Calculated properties

r2SCAN run on LuMgIn (P-62m) finished: lowest principal value of ρe-ph at 300 K from the r2SCAN functional = 15.72 μΩ cm, r2SCAN electrical resistivity anisotropy ratio (max/min) = 1.91, phonon-limited resistivity at 77 K from the Ziman formula (r2SCAN) = 4.55 μΩ cm, r2SCAN phonon-limited TCR at 300 K = 0.349 % per K, Drude momentum relaxation time at T = 300 K calculated with r²SCAN = 40.8 fs, intraband plasma energy at the r2SCAN level = 2.28 eV
anisotropic Eliashberg theory in PBEsol run on D019 Mg0.25Cd0.75 finished: anisotropic Eliashberg Tc = 0.0 K; vs measured: superconducting temperature 0.185 K (DO_19)
r2SCAN run on Nb5B8F2 (R-3m) finished: D_calc = 6.05 g/cc, energy above the convex hull of competing phases = 168 meV per atom, atomization energy per atom = 6.60 eV atom⁻¹, total DOS at the Fermi energy = 0.33 per eV per atom
r2SCAN run on LiAg2AlF6 (Fm-3m) finished: D_calc = 5.45 g/cc, energy above the convex hull of competing phases = -12 meV per atom, atomization energy per atom = 4.30 eV atom⁻¹
r2SCAN run on MgPtBi (F-43m) finished: total magnetic moment per atom = 0.00 μ_B/atom
r²SCAN+rVV10 run on Rb2Lu2HfO6 (Cm) (remark: without LO-TO splitting) finished: highest Γ-point phonon frequency = 598 cm^-1
PBEsol, for the best-conducting or the mean polarisation run on Li3MgPd2Si2 (R3m), wavelength: 633, thickness: 10 finished: energy ħω_pl of the lowest plasma resonance (highest-conductivity or mean polarisation) = 2.45 eV
Boltzmann equation in PBEsol run on LaPdSb (F-43m), temperature: 300 finished: isotropic average of κph at T = 300 K from the Peierls-Boltzmann equation at the PBEsol level = 2.39 W/(m·K), smallest principal value of the PBEsol BTE lattice thermal conductivity tensor at 300 K = 2.39 W/(m·K), max/min anisotropy ratio of κ_lat at 300 K from Boltzmann transport calculations using the PBEsol functional = 1.00, PBEsol-BTE average phonon linewidth normalized by frequency at 300 K = 1.9 %, fraction of lattice thermal conductivity due to wave-like tunneling at 300 K from the Boltzmann transport equation with PBEsol = 3 %
PBEsol run on Sr2ZnGaS (R3m) finished: minimum eigenvalue of the electron-phonon resistivity tensor ρe-ph at 300 K = 25.29 μΩ cm, ratio of the resistivity along the least conductive direction to that along the most conductive = 104.93, electron-phonon resistivity at 77 K in the Ziman approximation = 7.44 μΩ cm, phonon-limited TCR at 300 K = 0.35 % per K, Drude relaxation time at 300 K = 8.9 fs, plasma frequency (PBEsol) = 3.82 eV
PBEsol run on Th2Tl (I4/mcm) finished: logarithmic average phonon frequency ω_log = 7.3 meV, clean-limit London penetration depth = 66 nm, ξ_clean = 822 nm, twice the first moment of the Eliashberg function α²F(ω) = 34 meV²
r2SCAN run on Na3AlAs2 (Ibam) finished: electronic contribution to the dielectric constant from r2SCAN = 6.43
r2SCAN run on PdCuBe2 (P4/mmm) finished: D_calc = 7.50 g/cc, energy above the convex hull of competing phases = 28 meV per atom, atomization energy per atom = 4.21 eV atom⁻¹, total DOS at the Fermi energy = 0.26 per eV per atom
r2SCAN run on Zn2Al (P6_3/mmc) finished: volume = 15.1 Å^3/atom
r2SCAN run on Na2Ba2UO2S4 (P-1) finished: optical dielectric constant = 4.77
r²SCAN+D4 run on Cu3CdSeI3 (P-3m1) finished: formation energy = -0.27 eV atom⁻¹
HSE06 run on RbGeCl2F (Cm) finished: calculated lowest direct bandgap = 3.93 eV